Calculated properties

rev-vdW-DF2 gives CO on Al/Ni-terminated NiAl(110) with 4.3 preadsorbed Al(CH₃) per nm² (slab cell with a surface area of 0.94 nm²) (remark: this method missed its lab check on clean surfaces) an adsorption energy (negative if bound) of -1.34 eV and a change in adsorption energy from the clean surface (positive if weaker) of -0.06 eV.

PBEsol predicts that an isolated Rh adatom on H-terminated Si(100)-(2×1) (one H per dimer atom) (remark: the same calculation in r2SCAN+rVV10 missed its lab check on metal adatoms; the adatom is metastable, as it's lower once it enters or rearranges the surface; it lies within the top layers, so is no ordinary adatom) has an adsorption energy from the free atom (negative if bound) of -5.734 eV.

ωB97X-D3(BJ) predicts that the ligand-exchange pathway from NbI₅ + SiH(CH₃)₃ to NbHI₄ + SiI(CH₃)₃ in the gas phase has a Nb-I distance (reacting bond in the first reactant) of 2.60 Å, a Nb-I Mayer bond order (reacting bond in the first reactant) of 1.27, a Hirshfeld charge on the Nb in the first reactant of 0.46 e, a Si-H distance (reacting bond in the second reactant) of 1.49 Å, a Si-H Mayer bond order (reacting bond in the second reactant) of 0.94 and a Hirshfeld charge on the Si in the second reactant of 0.36 e.

r2SCAN predicts that the 10 O atoms (those within 4 Å of the defect) at interstitial H (charge -1; as H on metal; nearest metals Zn at 1.7 Å, Zn at 1.7 Å, Zn at 2.8 Å, Zn at 3.1 Å and Ga at 3.2 Å) in amorphous Ga-Zn oxide (Ga:Zn = 1:1) (remark: not checked against measurements; a learned potential made the glass; usually not the lowest form at this charge; without the cell's charged background, about 0.2 eV higher per unit of positive charge) has a mean initial-state O 1s binding-energy shift (relative to the same atoms without the defect) of -0.24 eV.

rev-vdW-DF2 gives GaSe multilayer (N = 4) with stacking sequence (AbbA)(BaaB)(AccA)(CaaC) (atomic planes listed from the bottom, A/B/C for anions and a/b/c for cations) (remark: not checked against measurements; sensitive to the choice of valence shells) a spacing between the facing atomic planes of layers 1 and 2 (from the bottom) of 3.254 Å, a spacing between the facing atomic planes of layers 2 and 3 (from the bottom) of 3.221 Å and a spacing between the facing atomic planes of layers 3 and 4 (from the bottom) of 3.255 Å.

r2SCAN predicts that F diffusion along the coincidence interface of Cu(111) with Ru(0001) (matched at 13:12 surface cells, rotated by 16.1°, Ru strained by -2.7% and -2.7%) (remark: this method missed its lab check; an idealized interface) has a migration barrier of the pair of substitutional F and a vacancy on Cu sites (along [-101]) of 1.28 eV, a migration barrier of the pair of substitutional F and a vacancy on Cu sites (along [1-21]) of 1.28 eV, a migration barrier of the interstitial F (along [-101]) of 0.63 eV and a migration barrier of the interstitial F (along [1-21]) of 0.63 eV.

r²SCAN molecular dynamics gives the recoil ejection of F from the surface of Si0.5Ge0.5(100)-(2×1), with one H on each dimer atom, then modified (H replaced by F: 4.9 per nm²) (kick along the outward normal to the F atom, which has 1 F-Si bond to the surface and is outermost, 1.22 nm² cell at 0 K, one trajectory after a recoil of 5.167 eV, the departing fragment being the kicked atoms with any ligands that hung on them, less any that have broken away) (remark: may be off, as the trajectory didn't conserve energy well) a kinetic energy of the departing fragment along the normal (at 7.72 fs) of 3.97 eV, a kinetic energy of the departing fragment along the normal (at 16.59 fs) of 2.02 eV, a kinetic energy of the departing fragment along the normal (at 48.09 fs) of 0.31 eV, a kinetic energy of the departing fragment along the normal (at 67.59 fs) of 0.16 eV and a kinetic energy of the departing fragment along the normal (at 193.59 fs) of 0.00 eV.

r²SCAN+rVV10 gives the band of the rock of CH3 bonded to Ru (2 modes per cell) at the reacting site after the step Pt(MeCp)Me3 → Pt(MeCp)Me2* + Me* on Ru(0001), with a quarter layer of O in hcp hollows (2×2) (1.0 nm² cell) (remark: such values missed their lab check in r2SCAN+rVV10; the product may have lower forms) a harmonic wavenumber (intensity-weighted mean) of 683 cm-1 and a harmonic wavenumber with D in place of H of 504 cm-1.

DLPNO-CCSD(T)/CBS//B3LYP-D4 plus ωB97M-V/SMD solvation gives the Si–H hydrolysis step for Si(SiH₃)₂(OH)-H in water, facilitated by NH₃ (silicon cluster model) (with 3 extra explicit water molecules and 1 M etchant, via an associative route) (remark: this method missed its lab check; the change with temperature is unreliable; rough, as its top isn't a saddle) a log10 of the Eyring rate per bond in s⁻¹ (80 °C, 1 mol/L of etchant) of -1.9.

HSE06 ΔSCF on r²SCAN+rVV10 geometries gives a surface Y atom (bonded to 5 O, and to F of the adsorbate; 1.5 Å below the adsorbate-free surface's top heavy atom) beside reacted hexafluoroacetylacetone (enol) (split into C5HF6O2 (on Y) and H (on O)) on fluorinated bixbyite Y₂O₃(111) surface (3.1 bridging F/nm²) (at a coverage of 0.52/nm²) (remark: its lab check passed, but had no case like this; its calibration, in a metal, may not carry over; other products may be lower; less sure for a transition metal in a compound) a core-level Y 3d5/2 binding energy (from the vacuum level of the adsorbate-free surface, calibrated to one measured line) of 161.47 eV.

RPBE on r²SCAN geometries predicts that interstitial scandium (Scᵢ) diffusion in WN (tungsten mononitride) (#221) (remark: not checked against measurements; a structure wasn't relaxed in its final electronic state; a lower path may be missing) has a migration barrier (in all three dimensions) of 6.87 eV and a solution energy at the highest saddle (against bulk Sc) of 4.74 eV.

r²SCAN with HSE06 band edges predicts that interstitial F in cubic La2O3 (Ia-3) (in the growth that favours it most, with chemical potentials relative to the elements of -3.83 eV for F) (remark: a lower state may be missing; not checked against measurements) has a formation energy with Fermi level at valence band top (charge -1) of 2.08 eV and a formation energy with Fermi level in mid gap of -0.38 eV.

HISS + transition-state theory with r²SCAN prefactors gives amorphous gallium zinc oxide (Ga:Zn = 2:1 in atomic ratio) with interstitial hydrogen (model 7 (168 atoms/cell)) (remark: a learned potential made the glass; the activation energy is too high, to judge by measurements) a log10 of the defect's diffusivity in cm²/s (charge +1, at 100 °C) of -16.7, a log10 of the defect's diffusivity in cm²/s (charge +1, at 200 °C) of -13.7, a log10 of the defect's diffusivity in cm²/s (charge +1, at 300 °C) of -11.8 and a log10 of the defect's diffusivity in cm²/s (charge +1, at 400 °C) of -10.4.

PBEsol on HSE06 geometries predicts that a substitutional sulfur impurity at the nitrogen site complexed with a substitutional beryllium impurity at the aluminum site in w-aluminum nitride (charge +1, spin 1/2, about Cs symmetry, nucleus: Al with 4 N at 1.89 to 1.90 Å, 1.9 Å from the atom with the most spin) has a quadrupole coupling eQVzz/h of ²⁷Al of 2.96 MHz and a net spin on the atom (in its Voronoi cell) of -0.001 electrons.

r²SCAN+rVV10//rev-vdW-DF2 predicts that the sublimation 1/2 Ti2(dmae)4(C2H4O2)2(s) → TiC10H24N2O4(g) (C2H4O2 has SMILES [O-]CC[O-]) (molecular crystal, space group P-1, 1 formula unit per primitive cell) (remark: the same calculation in rev-vdW-DF2 missed its lab check on differences between like compounds) has a static sublimation energy (no vibrations) of 148.1 kJ/mol and a sublimation enthalpy at 298 K of 144.3 kJ/mol.

RPBE//r²SCAN+rVV10 gives the etch step CCl4(g) → CCl3 (on 1 Ru) + Cl (on 1 Ru), where the CCl3 is held only through its Cl, with no bond from its C to the surface (CCl4 breaking its C-Cl bond) on bare RuO2(110) (1.18 nm² cell) (remark: not checked against measurements; a far lower form of the product probably exists; its electronic state is in doubt; r2SCAN+rVV10's magnetism here may be an artefact) a reaction energy (from the separated reactants to the product) of 0.40 eV.